Q: What does r2SCAN give for Sr2Rh4IrB4 (space group Fmmm)?
A: The bulk modulus B0 is 175 GPa.

Q: What does r2SCAN give for Ti2O2N (space group C2/c)?
A: The magnetization M is 0.00 μ_B/atom.

Task: estimate the r2SCAN result for Sc2Ti2O7 (space group Fd-3m).
Answer: formation energy per atom -3.48 eV/atom

Task: estimate the DD-RSH-CAM with spin-orbit coupling result for N-phase NbNaO3.
Answer: computed energy by which the lowest direct gap exceeds the band gap with the DD-RSH-CAM functional 0.00 eV

Q: What does HSE06, intrinsic part, bands filled at 300 K give for trigonal Bi4Te (space group P-3m1, no. 164)?
A: The HSE06 SHC is 893 ħ/e S/cm and the σSH (HSE06, spin ∥ spin current) is 110 ħ/e S/cm.

Q: What does QSGW give for rhombohedral Ta3Sc2CoBa6O18 (space group R-3m, no. 166)?
A: The computed energy gap is 5.07 eV.

Q: What does HSE06 give for rhombohedral TaAl2NaN4 (space group R-3m, no. 166)?
A: The computed energy gap is 1.92 eV.

Task: estimate the r2SCANh result for monoclinic Ge2WO6 (space group Cc, no. 9).
Answer: computed smallest direct band-gap energy Eg,dir 1.44 eV, computed fundamental gap including spin–orbit effects 1.43 eV, density ρ 6.43 g/cm3 and energy above the convex hull of competing phases 118 meV/atom